Computed values

orthorhombic Ba<sub>2</sub>Sr<sub>2</sub>BiSbTe (Pmc2<sub>1</sub>, No. 26) by r2SCAN+rVV10 => net spin moment 0.00 μB/atom
monoclinic Fe<sub>3</sub>GaVO<sub>8</sub> (Cm, No. 8) by r2SCAN+U => net spin moment 0.46 μB/atom
LuFeCo (Imma) by r2SCAN => net spin moment 1.08 μB/atom
cubic Pa<sub>3</sub>Si (Pm-3n, No. 223) by r2SCAN (remark: the magnetic order is undecided) => net spin moment 0.96 μB/atom
monoclinic V<sub>2</sub>Au<sub>3</sub>P<sub>3</sub> (C2/m, No. 12) by r2SCAN+rVV10 => net spin moment 0.00 μB/atom
orthorhombic FePd<sub>2</sub> (Fddd, No. 70) by r2SCAN => net spin moment 1.30 μB/atom
Ruddlesden-Popper Sr<sub>2</sub>ZrO<sub>4</sub> by r2SCAN => net spin moment 0.00 μB/atom
triclinic K<sub>4</sub>MnGa<sub>3</sub>O<sub>8</sub>(OH)<sub>4</sub> (P1, No. 1) by r2SCAN => net spin moment 0.00 μB/atom
tetragonal Mn<sub>2</sub>Pt (P4/mmm, No. 123) by r2SCAN => net spin moment 0.69 μB/atom
triclinic CuMn<sub>2</sub>O<sub>4</sub> (P-1, No. 2) by r2SCAN+U => net spin moment 0.00 μB/atom
monoclinic Ti<sub>3</sub>MoN<sub>5</sub> (Cm, No. 8) by r2SCAN => net spin moment 0.00 μB/atom
orthorhombic Sr<sub>2</sub>Gd<sub>2</sub>O<sub>5</sub> (Cmcm, No. 63) by r2SCAN => net spin moment 0.00 μB/atom